Calculated properties

Within HSE06 on r2SCAN geometries, an In atom (bonded to 5 O at 2.05 to 2.42 Å) in amorphous InGaZnO4 of low density (4.75 g/cm³) (defect-free, quenched sample 7) (remark: such values missed their lab check, which had only other elements; a learned potential made the glass) is found to have a C_Q(¹¹⁵In) of 451 MHz.

polar orthorhombic (Pca21) ZrO2 with Y on 6.25% of the cation sites and Nb on 6.25% of the cation sites ((001) film at -2% biaxial strain, one quasi-random Zr28Y2Nb2O64 cell, uniform polarization reversal through the tetragonal structure) was studied in r2SCAN+rVV10, where its transition-state cell volume normalised by the number of cation sites equals 33.18 Å³ and its calculated VBM–CBM gap (at the transition state) equals 3.7 eV.

RhHCl2* → RhCl2* + H* on Rh(111) was studied in optB88-vdW//rev-vdW-DF2 (remark: the same calculation in rev-vdW-DF2 missed its lab check), where its activation barrier relative to the adsorbed reactant equals 0.01 eV.

An O atom (bonded to 1 Ga and 3 Zn; 3.81 Å from the defect) at interstitial H (charge -1; as a hydroxyl; nearest metals Zn at 2.3 Å, Zn at 2.4 Å, Ga at 2.5 Å, Zn at 2.5 Å and Zn at 2.6 Å) in amorphous GaZnO_x (Ga/Zn = 1/5) was studied in r2SCAN (remark: such values missed their lab check; a learned potential made the glass; it may ionize in a larger cell; metals trap two of the electrons, and in HSE06 such forms are almost never as stable as charge +1; includes a lasting rearrangement of the glass), where its ¹⁷O quadrupole coupling constant (C_Q) equals -2.69 MHz and its electric-field-gradient (EFG) asymmetry η equals 0.30.

TaZn$_2$ intermetallic (P6$_3$/mmc) (relaxed using the r2SCAN functional) was studied in r2SCAN + SOC, where its ρλ along the a axis at constant λ equals 32.5 ×10⁻¹⁶ Ω m², its ρ₀λ product along c (constant mean free path approximation) equals 22.1 ×10⁻¹⁶ Ω m² and its constant-mean-free-path ρλ (harmonic mean over the three principal axes) equals 28.1 ×10⁻¹⁶ Ω m².

Mo replacing Ga in β-Ga$_2$O$_3$ (ground-state configuration in each charge state) was studied in HSE06 (remark: not checked against measurements), where its formation energy relative to the unstrained crystal at -1.5% hydrostatic volume strain, charge +3, Fermi energy at the valence band edge equals 140 meV, its formation energy relative to the unstrained crystal at +1.5% hydrostatic volume strain, charge +3, Fermi energy at the valence band edge equals -148 meV, its formation enthalpy change of the defect in charge state +3 with -2% equibiaxial strain in the (001) plane, Fermi energy at the valence-band edge equals 243 meV, its formation enthalpy change of the defect in charge state +3 with +2% equibiaxial strain in the (001) plane, Fermi energy at the valence-band edge equals -21 meV, its formation energy change ΔE$_{form}$ at the VBM for defect charge +3 (uniaxial stress ∥ [100], -1% strain) equals -6 meV and its formation energy change ΔE$_{form}$ at the VBM for defect charge +3 (uniaxial stress ∥ [100], +1% strain) equals -16 meV.

Within r2SCAN, Zn replacing In in InAl$_7$N$_8$ (indium aluminum nitride) (Cm) (alloy with ordered site occupancies) is found to have a QTAIM charge of the Zn atom with the defect in the -1 charge state of 1.08 e.

An O atom (neighbours In at 2.10 Å (which has 5 O), Zn at 2.13 Å (4 O), In at 2.13 Å (6 O), In at 2.17 Å (5 O)) in amorphous In-Ga-Zn oxide (In:Ga:Zn = 4:2:3) (defect-free, quenched sample 3, 1 eV broadening, energy scale calibrated to ZnO's measured peak) was studied in r2SCAN with half a core hole (remark: such values missed their lab check; a learned potential made the glass), where its O K-edge absorption onset at a cross section of 0.25 Mb equals 531.41 eV, its intensity-weighted mean energy of the O K-edge absorption (528–548 eV) equals 538.64 eV, its oxygen K-edge absorption peak energy (1st of 3 peaks) equals 534.1 eV, its O K-edge absorption peak energy (2nd of 3 peaks) equals 538.7 eV and its energy position of peak 3 of 3 in the O K-edge absorption spectrum equals 542.6 eV.

Within DD-r2SCAN, Al replacing Hf complexed with interstitial H in monoclinic HfO$_2$ (P2$_1$/c) (ground-state configuration in each charge state) (remark: not checked against measurements) is found to have a lowest principal value of the force dipole tensor at defect charge q = 0 (positive when it dilates the crystal) of -11.6 eV, a middle principal value of the elastic dipole tensor P$_{ij}$ at q = 0 (positive = expands the crystal) of -3.8 eV and a P$_1$ in the 0 charge state (elastic dipole principal values ordered P$_1$ ≥ P$_2$ ≥ P$_3$, positive for dilatation of the crystal) of 2.2 eV.

Within r2SCAN+rVV10, Ti-doped wurtzite Al$_{0.67}$Sc$_{0.33}$N with Ti on 18.8% of cation sites and charge-compensating vacancies on 6.25% of cation sites (no applied stress, one SQS realization with cell contents Al$_{20}$Sc$_{16}$Ti$_9$N$_{48}$, uniformly poled (one domain)) (remark: not checked against measurements) is found to have an e33 of 6.35 C/m², an e31 of -1.14 C/m², an e15 of -0.03 C/m² and an e31,f piezoelectric coefficient of a substrate-clamped film of -8.53 C/m².

Within ωB97X-D3(BJ), gaseous Ga(OiPr)2⁻ (singlet, anion of: diisopropoxogallium) is found to have a net atomic charge of gallium in the Hirshfeld scheme of -0.03 e, a least positive Hirshfeld charge on one isopropoxo ligand of -0.50 e and a most positive Hirshfeld charge on one isopropoxo ligand of -0.47 e.

Within PBEsol ΔSCF on r2SCAN geometries, interstitial H complexed with interstitial H in cubic BAs (F$\bar{4}$3m) (charge 0, atom: As with 1 H at 1.50 Å and 3 B at 2.04 Å, 1.5 Å from the defect) (remark: such values missed their lab check) is found to have a binding-energy shift of the As 3d photoemission peak from its position in the defect-free material of 0.00 eV.

the third transition state in the aqueous cleavage of the Si-N bond of Si(SiH3)(NH2)2-NHSiH3 (a cluster model of silicon-rich nitride) by water (helped by H3PO4) (3 further explicit waters, etchant at 1 mol/L, associative path; at this point: H transfer) was studied in ωB97M-V/SMD//B3LYP-D4, where its Wiberg bond order between the central Si and the leaving N equals 0.56, its q$_{IAO}$(central Si) equals 1.35 e and its partial charge on the leaving nitrogen from intrinsic atomic orbital analysis equals -1.06 e.

an intermediate of the gas-phase ligand exchange HfF4 + Al(CH3)2Cl → HfClF3 + Al(CH3)2F (singlet, with both the old and the new bonds) was studied in ωB97X-D3(BJ), where its entropy relative to the separated reactants at 298 K and 1 bar equals -174.9 J/(mol K), its internuclear distance R(Hf–C) of the additional bond between the two reactant fragments equals 2.71 Å, its MBO of the extra Hf–C bond between the two reactants equals 0.26 and its q$_{Hirshfeld}$ (first reactant fragment) equals -0.19 e.

the aqueous cleavage of the Si-O bond of Si(CH=CH2)(OH)2-OSiH3 (a cluster model of a low-k film or a silane's monolayer) by water (3 additional explicit water molecules, pure water, associative mechanism) was studied in PBE0-D3(BJ)/SMD//B3LYP-D4 (remark: this method missed its lab check), where its Gibbs energy of activation at 25 °C taken as the largest increase from the reactants or any preceding minimum equals 93.9 kJ/mol and its log10 of the pseudo-first-order Eyring rate constant per bond in s⁻¹ at 25 °C in pure water equals -3.7.

Within HSE06, an O monovacancy complexed with a Si monovacancy in sinoite (Si$_2$N$_2$O) (charge -1, spin 1/2, about C1 symmetry, nucleus: N with 2 Si at 1.69 Å, with the most spin) is found to have a net p-electron spin within the atom's projector augmented-wave sphere of 0.504 electrons.

Within r2SCAN, Mg on Si's site next to S on O's site in α-quartz SiO2 (P3221) (charge +2) (remark: such values missed their lab check) is found to have an initial-state Si 2p BE shift vs. pristine bulk (one atom, 4.6 Å from defect center) of 2.15 eV.

Ir ad-cluster of 5 atoms on Cu(111) (without surface reaction) was studied in RPBE (remark: the same calculation in r2SCAN+rVV10 missed its lab check; a larger cell may hold a lower, longer shape), where its energy of the heaped or upright form less the flat-lying form equals 0.53 eV.

TiF$_4$ adsorbate on the clean (0001) surface of ruthenium (molecularly adsorbed at 0.99 per nm²) was studied in r2SCAN+rVV10 (remark: this method missed its lab check), where its E$_{ad}$ (negative values indicate attraction to the surface) equals -1.34 eV.

Within transition-state theory on HSE06-D3(BJ)//r2SCAN+rVV10, bis(ethylcyclopentadienyl)ruthenium adsorbed on a full inhibitor layer of acetylacetone (enol) (bound by Hacac + OH* → C5H7O2* + H2O; 3.1 per nm²) on amorphous Ta2O5 with 4.7 OH per nm² (1.27 nm² cell, gas at 10 Pa) (remark: not checked against measurements; crowded by its periodic images; one patch of a glass that a learned potential made; the slab has a lower form; with estimated vibrations) is found to have a log₁₀ of the equilibrium fractional surface coverage of the undissociated molecule at 250 °C, reactions excluded of -6.1.

Within r2SCAN+rVV10 on rescaled rev-vdW-DF2 geometries, migration of the H atom from a deeper site toward the Si-terminated (011) surface of IrSi (axes b < a < c, the most weakly bound atom of an adsorbed layer of 10.2 H atoms/nm² (8 per cell), with the others left on the surface, from its most stable site up to 2.15 Å deep to that on the surface) (remark: not checked against measurements) is found to have an overall barrier height excluding zero-point energy of 0.08 eV.

Within CCSD(T)//ωB97X-D3(BJ), the gas-phase reaction e + FeI$_2$(CO) → CO⁺ + FeI$_2$ + 2e (remark: not checked against measurements) is found to have an E$_{th}$ (thermochemical, 0 K) of 14.58 eV.

Within r2SCAN+rVV10, a surface Al atom (bonded to 6 O; 1.2 Å below the surface's top heavy atom; one of 7 alike) of hydroxylated alpha-phase Al$_2$O$_3$ (0001) with 15.3 × 10¹⁴ bridging OH groups per cm² is found to have a min. Al-O bond distance of 1.89 Å and a longest Al–O bond length of 1.94 Å.

the surface dissociation step CH$_2$NCHC* + * → CHNCHC* + H* on Co/Si-terminated CoSi(100) was studied in r2SCAN+rVV10//rev-vdW-DF2 (remark: not checked against measurements; the slab's lower magnetic state isn't used), where its reaction energy E$_{rxn}$, non-interacting separate adsorbates equals 0.11 eV.